MoV₂O₇ (Pa3̄, No. 205) was studied in r²SCAN+U, where its E_f equals -2.23 eV per atom.
LaKTe₂ (I4/mcm, No. 140) was studied in r²SCAN+rVV10, where its E_f equals -1.50 eV per atom.
Within r2SCAN, MgCa₃O₄ (I4̄3m, No. 217) is found to have an E_f of -3.09 eV per atom.
Within r²SCAN+rVV10, In₂PtLi (Fm3̄m, No. 225) is found to have an E_f of -0.59 eV per atom.
Within r2SCAN, Sc₇Y₂SrAs₂S₈ (C2/m, No. 12) is found to have an E_f of -2.05 eV per atom.
MnH₄P₂O₆ (C2/c, No. 15) was studied in r²SCAN+U+rVV10, where its E_f equals -1.67 eV per atom.
Within r2SCAN, Au₄La₄Ba (Immm, No. 71) is found to have an E_f of -0.76 eV per atom.
Within r²SCANh, W₈Sb₁₆O₄₇S (P1, No. 1) is found to have an E_f of -1.75 eV per atom.
Within HSE06, AgScHfSe2S2 (P4122) is found to have an E_f of -1.50 eV per atom.
W₂NiO₆ (P4₂/mnm, No. 136) was studied in r²SCAN+U, where its E_f equals -1.91 eV per atom.
Within r2SCAN, TiLiAs (P6₃/mmc, No. 194) is found to have an E_f of -0.61 eV per atom.
ZnCu₁₇P₉ (I4̄m2, No. 119) was studied in revTPSS, where its E_f equals -0.03 eV per atom.
Zr₂NaB₅ (R3̄m, No. 166) was studied in r²SCAN+rVV10, where its E_f equals -0.76 eV per atom.
Na3LiDy4Pd24O32 (Imm2) was studied in HSE06, where its E_f equals -1.18 eV per atom.
Within r2SCAN, Au₃CuY₄Si₄ (P6₃/mmc, No. 194) is found to have an E_f of -0.87 eV per atom.
Within r2SCAN, Nb5Ge3 (I4/mcm) is found to have an E_f of -0.54 eV per atom.
CdS (Imm2) was studied in r²SCAN+rVV10, where its E_f equals -0.68 eV per atom. When CdS (α, wurtzite, P63mc) is measured, the formation enthalpy is -34.5 kcal/mol (298 K).
Ba15V32O77(AsO3)2(SeO3)15 (Pm) was studied in r2SCAN, where its E_f equals -2.29 eV per atom.
Within r²SCAN+rVV10, Zn2In2Te5 (C2) is found to have an E_f of -0.47 eV per atom.
AlMgLiTeO₆ (R3, No. 146) was studied in r2SCAN, where its E_f equals -2.24 eV per atom.
Mo2N3 (P6322) was studied in r2SCAN, where its E_f equals -0.44 eV per atom.
Al4Ge9SiO26 (P1) was studied in r²SCAN+rVV10, where its E_f equals -2.32 eV per atom.
ZrGa₂O₅ (Cmcm, No. 63) was studied in r2SCAN, where its E_f equals -2.60 eV per atom.
Pd₅Na (P6/mmm, No. 191) was studied in r2SCAN, where its E_f equals 0.02 eV per atom.
Within r²SCAN+D4, LaGeSe₄ (P2₁/m, No. 11) is found to have an E_f of -1.02 eV per atom.
Ba8Cu4(NO4)(AsO4)7 (Pm) was studied in r²SCAN+U, where its E_f equals -2.03 eV per atom.
Within r2SCAN, ZnNaKB₂O₅ (P1̄, No. 2) is found to have an E_f of -2.27 eV per atom.
Within r²SCAN+U, Ba2CmMoO6 (P-1) is found to have an E_f of -2.97 eV per atom.
Within r2SCAN, Nb₄LaKO₁₂ (Pmn2₁, No. 31) is found to have an E_f of -3.05 eV per atom.
Sn₂Zn₇Mg₂TeO₁₆ (C2, No. 5) was studied in HSE06, where its E_f equals -1.69 eV per atom.
Within r2SCAN, Mo₄Na₂O₁₃ (P1̄, No. 2) is found to have an E_f of -2.14 eV per atom.
ThAs₂ (P2₁/m, No. 11) was studied in r2SCAN, where its E_f equals -1.21 eV per atom.